An O atom (in C2H6ClO3Si; bonded to O and C; accepting an H bond from O) of the adsorbed product of the step O-SiMe2Cl* + O3 → O-SiMeCl(OOOMe)* (earlier: SiMe2Cl2 binds at O-H and loses Cl as HCl) on α-cristobalite SiO2(101) with 4.9 Q³ silanols/nm² (adsorbed at an areal density of 0.61/nm²) was studied in PBEsol ΔSCF on r2SCAN+rVV10 geometries (remark: not checked against measurements; the product may have lower forms; less sure, as electrons probably drifted into a level that the hole pulls down), where its O 1s binding energy shift relative to O bonded to O in gas-phase O3 equals -1.73 eV. A complex of B on the C site and Mg on the Si site (BC–MgSi) in 4H-silicon carbide (4H polytype, charge 0, spin 1/2, on the hexagonal site of Si and the quasi-cubic site of C, about C1 symmetry, nucleus: Mg with 3 C at 2.05 to 2.15 Å and 1 B at 2.29 Å, part of the defect, 2.15 Å from the atom with the most spin) was studied in DD-PBE0 on HSE06 geometries (remark: this charge is never the stable one), where its ²⁵Mg NQCC equals -20.7 MHz and its ∫(ρ↑ − ρ↓) dV over the atom's Voronoi cell equals 0.037 electrons. Sn on Si's site next to interstitial Ni in diamond cubic Si [Fd-3m] (charge +1, spin 1/2, about Cs symmetry, nucleus: Si with 3 Si at 2.34 to 2.36 Å, 1 Ni at 2.38 Å and 1 Sn at 2.66 Å, 2.38 Å from the atom with the most spin, mean of 2 alike) was studied in r2SCAN on HSE06 geometries (remark: sensitive to the k-mesh; the isotropic part lacks core polarization), where its ²⁹Si isotropic hyperfine coupling constant equals 0.31 MHz and its ²⁹Si anisotropic hyperfine parameter b (with A∥ = a + 2b) equals -4.01 MHz. The band of the scissor of NH2 bonded to Hf and Si (3 modes per cell) at the reacting site before the step N-HfCl3* + N2H4 → N-HfCl2(NHNH2)* + HCl (earlier: HfCl4 binds at N-H and loses Cl as HCl) on β-Si3N4(0001) surface terminated with 6.0 NH2 and 6.0 NH per nm² (1.5 nm² supercell) was studied in r2SCAN+rVV10 (remark: not checked against measurements), where its IR intensity per cell with the field normal to the surface equals 31 km/mol. A Zn atom (bonded to 4 O at 1.93 to 2.03 Å) (the lower in coupling of 2 such) in In-Zn-O in the amorphous phase (In:Zn at. ratio 2:1) (defect-free quenched configuration #4) was studied in HSE06 on r2SCAN geometries (remark: such values missed their lab check; a learned potential made the glass), where its ⁶⁷Zn NMR quadrupolar coupling parameter C_Q equals -16.2 MHz. the reaction Ni(acac)2* + H* → Ni(acac)* + Hacac* on Al-terminated NiAl(100) (Hacac: acetylacetone (enol), acac: acetylacetonate) was studied in rev-vdW-DF2 (remark: this method missed its lab check; the path may rise further; an H atom lies under the surface at this top, so a lower path may exist; the barrier may be far too high, as the path may not begin at the reactant's lowest pose; only an estimate, as no saddle converged), where its activation energy Ea (reference: reactants adsorbed separately) equals 2.64 eV. In_As near the HfO2/InAs(001) interface with In termination of the InAs (1.1 Å into the InAs from interface 2, the lower cation-terminated (001) face of InAs against HfO2, at a site bonded to 4 In) was studied in TASK (remark: one site in one model; includes a wider rearrangement of the stack; not converged with the cell's size; the same calculation in HSE06 missed its lab check), where its thermodynamic charge-state transition energy (+4/+2) from the valence band top of InAs equals 0.26 eV and its thermodynamic charge-state transition energy (+2/0) from the valence band top of InAs equals 0.19 eV. Within optB88-vdW//rev-vdW-DF2, SiCl4* → SiCl3* + Cl* on Ni/Si-terminated NiSi(111) with 1.9 acac per nm² (1.54 nm² cell, acac: acetylacetonate) (remark: the same calculation in rev-vdW-DF2 missed its lab check on clean surfaces' barriers; the barrier may be too low, as DFT didn't follow the whole path) is found to have an activation energy from the adsorbed reactant of 0.82 eV and an ETS − E(gas-phase reactant) of 0.13 eV. Within HSE06 hybrid DFT, Mn on the Al site (MnAl) in α-aluminum oxide [#167] (charge -1, spin 5/2, about C3 symmetry, nucleus: Al with 6 O at 1.81 to 1.98 Å, 3.63 Å from the atom with the most spin, mean of 3 alike) (remark: the isotropic part lacks core polarization) is found to have a ²⁷Al isotropic hyperfine coupling constant of 1.12 MHz and an axial part b of the aluminum-27 hyperfine interaction (A∥ = A_iso + 2b) of 0.43 MHz. Li on the Zr site (LiZr) in ordered Hf0.5Zr0.5O2 [#65] was studied in HSE06 hybrid DFT (remark: the host's gap may be too narrow), where its transition level ε(3+/2+) measured from the VBM equals 0.31 eV, its transition level ε(3+/2+) measured down from the CBM equals 5.05 eV, its transition level ε(2+/1+) measured from the VBM equals 1.00 eV, its transition level ε(2+/1+) measured down from the CBM equals 4.36 eV, its transition level ε(1+/3-) measured from the VBM equals 1.22 eV and its transition level ε(1+/3-) measured down from the CBM equals 4.14 eV. Within r2SCAN meta-GGA, a complex of Si on the Ga site and the Ga vacancy (SiGa–VGa) in gallium nitride (charge -2, C1 symmetry, local vibrational mode: the 5th highest of 6 found about its light atoms, in a phonon gap) (remark: the defect has a further local mode, which wasn't calculated) is found to have a proportion of the vibrational mode's kinetic energy localised on the silicon of the defect of 0.41, a normalized kinetic energy distribution (KED) weight in the mode for a neighboring N atom 1.79 Å away from the defect's Si of 0.11, a fractional contribution to the mode's kinetic energy from the larger contributor of 2 nitrogen atoms 1.80 Å from the defect's silicon of 0.11, a normalized kinetic energy distribution (KED) weight in the mode for a neighboring N atom 1.69 Å away from the defect's Si of 0.08, a KE(N)/KE(mode) for N at 1.80 Å from defect Si (lower ratio of 2 such atoms) of 0.05 and a tilt of the defect Si atom's oscillation direction away from the c-axis of 68 deg. C migration by the interstitial mechanism in HfB2 [P6/mmm] was studied in r2SCAN meta-GGA (remark: not checked against measurements), where its activation energy for migration in the (001) plane neglecting zero-point energy equals 1.35 eV and its migration energy Em within the (001) plane including zero-point energy equals 1.29 eV. Within RPBE on rescaled r2SCAN geometries, a single Ar atom inserted into amorphous TiSi (in one cell, at the most stable site, with nearby atoms Ti 2.58, Ti 2.60, Si 2.81, Si 2.83, Ti 3.15, Ti 3.25 Å away, without zero-point energy) (remark: not checked against measurements; a site's energy may be too low, if the glass itself settled; a most stable site has a host atom moved to another place, and a lower one may have been missed; a learned potential made the glass) is found to have a solution energy at the most stable site per atom, from Ar gas of 4.09 eV. Within r2SCAN+rVV10, an α-In2Se3-type monolayer of Al2Se2Te (Se-Al-Se-Al-Te from the bottom) (relaxed from a polar start, tetrahedral metal below and octahedral metal above) (remark: not checked against measurements) is found to have a valence band maximum at the Γ point with respect to the top-surface vacuum level of -5.416 eV and a conduction band minimum at Γ relative to the top vacuum level of -4.730 eV. Within optB88-vdW on rev-vdW-DF2 geometries, an ordered monolayer of the carboxylic acid C5H10O2 (R-COOH → RCOO* + ½ H2, R = butyl) on pristine Ni(111) (remark: not checked against measurements; a small difference, which magnifies errors) is found to have a reaction energy per additional molecule as coverage goes from 3.85 to 4.81 nm⁻² (negative if favourable) of -1.5 eV and a reaction energy per additional molecule as coverage goes from 4.81 to 5.50 nm⁻² (negative if favourable) of -0.9 eV. SiBrCl2* ⟶ SiCl2* + Br* on the Si-terminated ZrSi2(021) surface (c < a < b) was studied in harmonic transition-state theory on r2SCAN+rVV10//rev-vdW-DF2 (remark: the same calculation in rev-vdW-DF2 missed its lab check on barriers), where its log10 of the forward rate constant in s⁻¹ at 200 °C equals 8.6, its log10 of the forward rate constant in s⁻¹ at 300 °C equals 9.3, its log10 of the forward rate constant in s⁻¹ at 400 °C equals 9.8 and its log10 of the reverse rate constant in s⁻¹ at 300 °C, per site at unit coverages equals 1.8.